Computed values

amorphous SiO2 with 4.1 OH per nm², reaction [C4H10O2Si]H* + MoCl5 → [C4H10O2Si]MoCl4* + HCl at a full inhibitor layer of butyltrihydroxysilane (bound by Si(nBu)(OH)3 + H* → SiC4H11O2* + H2O; 2.8 per nm²), 1.45 nm² cell, gas at 10 Pa; transition-state theory on rev-vdW-DF2//r²SCAN+rVV10 (remark: not checked against measurements; one patch of a glass that a learned potential made; the separated products may be too high; the slab has a lower form; with estimated vibrations); Arrhenius desorption energy E_des of the gaseous product, T = 400 °C 0.19 eV; log10 of the rate coefficient for desorption of the gaseous product in s⁻¹ at 400 °C 12.9
reaction Ir(MeCp)(chd)(g) + 63/2 O3(g) → Ir(s) + 12 CO2(g) + 63/2 O2(g) + 15/2 H2O(g), chd: 1,3-cyclohexadiene; ωB97M(2) with measured sublimation enthalpies (remark: the same calculation in ωB97M-V missed its lab check); ΔH_298K for the reaction -126.37 eV
5-layer stack of WS2 in AbA BcB CaC AcA CbC stacking, bottom-up stacking notation, uppercase anions; r²SCAN+rVV10; interplanar spacing across the van der Waals gap between layers 1 and 2 from the bottom 3.129 Å; interplanar spacing across the van der Waals gap between layers 2 and 3 from the bottom 3.119 Å; interplanar spacing across the van der Waals gap between layers 3 and 4 from the bottom 3.128 Å; interplanar spacing across the van der Waals gap between layers 4 and 5 from the bottom 3.130 Å
(001) silicon with a Si4O5N2 overlayer, Si dangling bond (backed by three Si, a model of the Pb1 centre) near the interface, 1.0 Å into the Si from interface 2, total charge 0, reaction: Si-H + HF → Si-F + H2; RPBE + transition-state theory with a kT/h prefactor (remark: one path at one site in one model; not checked against measurements); log10 of the zero-point-energy-corrected forward reaction frequency in Hz (s⁻¹) at 125 °C -0.9; log10 of the zero-point-energy-corrected forward reaction frequency in Hz (s⁻¹) at 400 °C 5.0; log10(k_rev/s⁻¹) with zero-point energy correction at 125 °C -7.5; log10(k_rev/s⁻¹) with zero-point energy correction at 400 °C 1.0
gas-phase reaction GaH2(NCO) → GaH2 + NCO; a collision-limit estimate on PBE0-D3(BJ) (remark: not checked against measurements); log₁₀ of the upper-bound high-pressure-limit rate coefficient in s⁻¹ at 200 °C -30.6; log₁₀ of the upper-bound high-pressure-limit rate coefficient in s⁻¹ at 300 °C -22.2; log₁₀ of the upper-bound high-pressure-limit rate coefficient in s⁻¹ at 400 °C -16.3
OH-covered m-HfO2(-111) (terminal hydroxyls: 2.3 nm⁻², bridging hydroxyls: 2.3 nm⁻²), reaction SiMe3(NMe2) → SiMe3* + NMe2* (with further changes of bonds; SiMe3(NMe2) = (dimethylamino)trimethylsilane), at a gas pressure of 10 Pa, in a 1.31 nm² simulation cell; transition-state theory on optB88-vdW//r²SCAN+rVV10 (remark: r2SCAN+rVV10 missed its lab check on sticking probabilities; a lower path may exist; with estimated vibrations); log10[k(250 °C)/s⁻¹] for the adsorbed precursor state reacting 0.7
elementary step *SiCl → *Cl + *Si on Mo(321); rev-vdW-DF2 (remark: the saddle is mainly another motion than the bond's breaking); Si-Cl separation at the saddle point for the dissociating bond 2.13 Å; ν‡ (magnitude of the imaginary frequency, fixed slab) 37 1/cm; q_ads(TS), net Bader charge -0.49 e; ZPE correction to E_a,fwd 0.00 eV
gaseous SiMe2(OiPr)⁺, singlet, cation of: isopropoxodimethylsilicon; ωB97X-D3(BJ); Si partial atomic charge (Hirshfeld) 0.72 e; Hirshfeld group charge of each methyl ligand 0.09 e; Hirshfeld charge on the isopropoxide ligand 0.08 e
magnesium oxide (Fm-3m, #225), [100] tensile deformation with full transverse and shear relaxation; DFT (PBEsol) (remark: the same calculation in r2SCAN missed its lab check; in r2SCAN an instability sets in before the peak); ideal tensile strength (first maximum of the true stress) 16.0 GPa
amorphous form of InGaZnO4, In atom (bonded to 6 O; 3.33 Å from the defect) at interstitial H (charge -1; as a hydroxyl; nearest metals Zn at 2.4 Å, Ga at 2.4 Å, Zn at 2.7 Å, In at 3.1 Å and In at 3.3 Å); r2SCAN meta-GGA (remark: such values missed their lab check, which had only other elements; a learned potential made the glass; metals trap two of the electrons, and in HSE06 such forms are almost never as stable as charge +1; includes a lasting rearrangement of the glass); quadrupole coupling constant C_Q of ¹¹⁵In 89 MHz; η_Q 0.46
Hf on Ga's site with added H near the interface of amorphous Al2O3 on amorphous InGaZnO4, 3.8 Å into the amorphous InGaZnO4 from interface 1; HSE06 hybrid DFT (remark: one site in one model; includes a wider rearrangement of the stack; not checked against measurements); passivation reaction energy referenced to H2 molecules, with the Fermi level at mid-gap of amorphous InGaZnO4 (negative = exothermic) -2.01 eV
amorphous 4:2:3 indium-gallium-zinc oxide, In atom (bonded to 6 O at 2.12 to 2.39 Å), no defects, quench #4; LAK on r²SCAN geometries (remark: such values missed their lab check, which had only other elements; a learned potential made the glass); quadrupole coupling constant C_Q of ¹¹⁵In -181 MHz
substrate-free film of 10 cation layers cut parallel to (11-20) from a wurtzite-type ZnO crystal (P63mc), H2O coverage of 4 per 29 Å² on each side; r²SCAN+rVV10 (remark: not checked against measurements); energy relative to bulk wurtzite (P63mc) and isolated H2O at 0 K -171.0 meV per cation
CsCl-type RuAl(110) / about 10 Å of melt-quenched W2C / CsCl-type RuAl(110) junction, lowest total energy among 3 small samples, stack order bottom → top, close-packed rows aligned parallel; DFT (PBEsol) (remark: the same calculation in r2SCAN missed its lab check; a learned potential made the glass); W_sep (rigid) at the weakest rigid cut 4.71 J m-2; W_sep (relaxed) at the weakest rigid cut 4.53 J m-2; rigid work of separation (between the lower RuAl and the W2C) 5.79 J/m²; rigid work of separation (between the W2C and the upper RuAl) 5.60 J/m²
alpha-alumina, gallium-for-aluminum substitution (Ga_Al), charge +1, spin 1/2, about C1 symmetry, nucleus: Al with 6 O at 1.82 to 2.00 Å, 1.85 Å from the atom with the most spin; r²SCAN on HSE06 geometries (remark: the isotropic part lacks core polarization); ²⁷Al Fermi contact coupling A_iso -21.3 MHz; axial hyperfine coupling constant b of ²⁷Al with A∥ = a + 2b 0.52 MHz
polar orthorhombic (Pca21) ZrO2 with Cr on 18.8% of the cation sites and compensating vacancies on 4.69% of the O sites, stress-free, one quasi-random Zr26Cr6O61 cell; r²SCAN+rVV10 (remark: not checked against measurements; the polar phase is strongly distorted); average high-frequency dielectric constant ε_∞ 5.14
polar orthorhombic (Pca21) Hf0.5Zr0.5O2 with Lu on 6.25% of the cation sites and compensating vacancies on 1.56% of the O sites, (111) film at -2% biaxial strain, one quasi-random Hf15Zr15Lu2O63 cell, single domain, axis 1 the long one and 3 along the polarization as counted from fluorite; DFT-LDA (remark: not checked against measurements); second-order elastic constant C11 430 GPa; second-order elastic constant C22 407 GPa; second-order elastic constant C33 390 GPa; second-order elastic constant C23 146 GPa; second-order elastic constant C13 158 GPa; second-order elastic constant C12 196 GPa
amorphous In-Ga-Zn oxide (In:Ga:Zn = 2:2:1), O atom (of a hydroxyl; neighbours Ga at 1.86 Å (which has 4 O), Ga at 1.92 Å (6 O); H at 0.996 Å; 1.0 Å from the defect) at interstitial H (charge +1; as a hydroxyl; nearest metals Ga at 2.3 Å, Ga at 2.4 Å, Ga at 2.6 Å, Zn at 2.7 Å and In at 2.7 Å); LAK on r²SCAN geometries (remark: such values missed their lab check; a learned potential made the glass); C_Q (e²qQ/h) of ¹⁷O 5.59 MHz; η_Q 0.77
clean (100) surface of silicon with p(2×2) ordering of buckled dimers, C atom (bonded to 3 H and N; one of 8 alike) of intact adsorbed Ti(NMe2)4, coverage = 0.85/nm2; PBEsol ΔSCF on r²SCAN+rVV10 geometries (remark: not checked against measurements; partly dissociated, with a bond stretched by over 18%); ΔBE(C 1s) vs. C bonded to 3 H and N in Ti(NMe2)4(g) -0.20 eV
bare Cu(111) slab, reaction benzotriazole → C6H5N3* (with its ring open), 0.88 nm² surface unit cell; r²SCAN+rVV10; interatomic N–N distance at the TS for a bond that breaks 2.13 Å; TS imaginary frequency (lower bound) 218 1/cm
tetragonal (P42/nmc) Hf0.5Zr0.5O2 co-doped with 3.12 at.% Ga and 3.12 at.% Ta (cation basis), fully relaxed, single Hf15Zr15GaTaO64 SQS; r²SCAN+rVV10; mean Born effective charge on Ga atoms 3.32 e; mean Born effective charge on Hf atoms 5.30 e; mean Born effective charge on Zr atoms 5.39 e; mean Born effective charge on Ta atoms 6.28 e; mean Born effective charge on O atoms -2.65 e
elementary step *Al(Me-amd)Cl2 → *Al(Me-amd)Cl + *Cl on Al3Sc(111) (Al/Sc-terminated), Me-amd: N,N'-dimethylacetamidinate; rev-vdW-DF2 (remark: this method missed its lab check; a pose with a barely broken bond is lower; an earlier saddle may be higher; the top lies below the separated reactants or products); forward barrier E_a,fwd, referenced to the adsorbed reactant -0.09 eV
a 6-atom W cluster on Ru(0001), lowest form found, unreacted with the surface; DFT (PBEsol) (remark: the same calculation in r2SCAN+rVV10 missed its lab check; a larger cell may hold a lower, longer shape); binding energy per atom relative to isolated adatoms (positive = bound) 0.24 eV; adatom detachment energy (one atom, final state an isolated adatom) 0.67 eV; energy per atom relative to the bulk metal 1.25 eV; energy released per atom on forming the adsorbed cluster from free gas-phase atoms (positive if exothermic) 7.90 eV; energy required to break up into separate 4- and 2-atom clusters on the surface 1.44 eV; energy required to break up into separate 3- and 3-atom clusters on the surface 1.33 eV
gaseous Co(SiCl3)(CO)3⁺, doublet, cation of: tricarbonyl(trichlorosilyl)cobalt; ωB97X-D3(BJ); Co partial atomic charge (Hirshfeld) 0.05 e; Hirshfeld charge on the trichlorosilyl ligand 0.44 e; algebraically smallest Hirshfeld charge of an individual carbon monoxide ligand 0.16 e; max. signed Hirshfeld charge on one CO ligand 0.20 e; spin population (Hirshfeld) of the cobalt atom 1.08; Hirshfeld spin population on the trichlorosilyl ligand -0.11
amorphous 3:1:2 indium-gallium-zinc oxide, O atom (neighbours Ga at 1.85 Å (which has 4 O), In at 2.08 Å (5 O), In at 2.10 Å (6 O); 2.51 Å from the defect) at interstitial H (charge -1; as H on metal; nearest metals In at 1.8 Å, In at 2.1 Å, Zn at 2.6 Å, Ga at 3.1 Å and In at 3.2 Å); r²SCAN ΔSCF (remark: not checked against measurements; a learned potential made the glass; usually not the lowest form at this charge; without the cell's charged background, about 0.2 eV higher per unit of positive charge); O 1s chemical shift in binding energy, referenced to the average of all O sites in the defect-free film -0.24 eV
(010) surface of β-Ga2O3, hydroxylated with 5.8 terminal and 5.8 bridging OH groups per nm², following replacement of 11.6 of these groups per nm² with fluorine atoms, surface unit cell of 1.37 nm²; RPBE//r²SCAN+rVV10 (remark: a rebuilt layer, which a real surface needn't reach); vacuum level shift relative to the unmodified surface, referenced to the electrostatic potential deep in the slab 2.62 eV
isolated neutral N–Tl diatomic system, energy: CM frame, scattering: classical, potential: repulsive part, state: lowest found; scalar-relativistic ωB97M-V (remark: not checked against measurements); cross section for momentum transfer at an energy of 100 eV 3.05 Å²; cross section for momentum transfer at an energy of 300 eV 1.84 Å²; cross section for momentum transfer at an energy of 1000 eV 0.941 Å²; cross section for momentum transfer at an energy of 3000 eV 0.447 Å²
bulk Ge (Fd-3m) containing P_Ge defects at a site fraction of 1.85% (8.1×10²⁰ cm⁻³), periodic neutral impurities, r2SCAN lattice of the undoped host, spin-orbit coupling neglected, conduction band minimum taken at the L point; TASK on r²SCAN geometries (remark: the same calculation in HSE06 missed its lab check; the band edge that is followed isn't the host's outermost in this method); calculated electron-induced band gap change in the pristine host (jellium model, equal carrier density) -0.014 eV
gamma′-Pt3Al, r2SCAN-relaxed structure; PBEsol + Boltzmann transport with a constant mean free path (remark: the same calculation in r2SCAN missed its lab check; the lattice has imaginary phonons at 295 K in one or more functionals); apparent carrier density 1/(e·abs(⟨R_H⟩)) at 295 K 3.22 ×10²² cm⁻³; Hall mobility at 295 K divided by the mean free path in nm 1.94 cm²/(V s)
indium zinc oxide (amorphous, 1 In per 1 Zn), Zn atom (neighbours O at 1.96, 1.97, 1.97 and 1.98 Å; nearest metal In at 2.94 Å; 2.2 Å from the defect) at an O vacancy (charge +2; the missing O was bonded to 2 In and 1 Zn; nearest metals In at 2.1 Å, Zn at 2.2 Å, In at 2.3 Å, Zn at 2.9 Å and In at 2.9 Å); HSE06 ΔSCF on r²SCAN geometries (remark: not checked against measurements; a learned potential made the glass; without the cell's charged background, about 0.2 eV higher per unit of positive charge); Zn 2p chemical shift in binding energy, referenced to the average of all Zn sites in the defect-free film 0.22 eV
O2 on S's site in free-standing monolayer 1T-ZrS2; HSE06 hybrid DFT (remark: the same atoms are lower as another defect; not checked against measurements); zero-charge formation energy from gaseous O2 and α-S -3.39 eV
reaction HCl* + O* → OH* + Cl* on Si-terminated hexagonal MoSi2(10-11); RPBE//rev-vdW-DF2 (remark: not checked against measurements); reaction energy for separately adsorbed reactants and products -0.85 eV